DFT results

LiSbO₂ [C2/c]
functional: r²SCAN
B_0: 25 GPa

MgTiRuSi [F-43m]
functional: r²SCAN
B_0: 169 GPa

HfVO₄ [P2₁/c]
functional: r2SCAN+U
B_0: 121 GPa

Hf₂Ir₅Be₂Al [P4/mbm]
functional: r²SCAN
B_0: 249 GPa

ZnIn₃AsSe₄ [R3m]
functional: r2SCAN+rVV10
B_0: 30 GPa

Sc₈C₃P₄ [R3̄m]
functional: r²SCAN
B_0: 110 GPa

SmEr₉Bi₂Pt₂Sn₇Ge₃O₄₂ [P3̄m1]
functional: r²SCAN
B_0: 198 GPa

Th₂SiH₂S [P6̄m2]
functional: r²SCAN
B_0: 101 GPa

platinous sulfide [P4₂/mmc]
functional: r2SCAN+rVV10
B_0: 150 GPa

TiRe₂Al [Fm3̄m]
functional: r²SCAN
B_0: 237 GPa

Rh₄BeSi₂ [Pnma]
functional: r²SCAN
B_0: 235 GPa

NbVO4 [I41md]
functional: r2SCAN+U
B_0: 221 GPa

SrAcGaTiO6 [F-43m]
functional: r²SCAN
B_0: 189 GPa

KAuS [Cmcm]
functional: r²SCAN
B_0: 18 GPa

Bi₆TeO₁₂ [R3̄]
functional: r²SCAN
B_0: 70 GPa

ScZr2N3 [P-3m1]
functional: PBEsol
B_0: 250 GPa

NaCaIn₂S₄ [Imma]
functional: r²SCAN
B_0: 53 GPa

LaMn2ThTe8 [P4mm]
functional: r2SCAN+rVV10
B_0: 31 GPa

Y₂Sn₂O₅S₂ [I4/mmm]
functional: r2SCAN+rVV10
B_0: 137 GPa

Li₂Y₂MgHfZr₃N₈ [Cm]
functional: r²SCAN
B_0: 186 GPa

La₂Zn₁₇ [R3̄m]
functional: r²SCAN
B_0: 87 GPa

Sm₇Mo₇O₃₀ [R3̄]
functional: r2SCAN+U
B_0: 144 GPa

MgB₂S₄ [Imma]
functional: r²SCAN
B_0: 55 GPa

lead palladium oxide [Imma]
functional: r2SCAN+rVV10
B_0: 101 GPa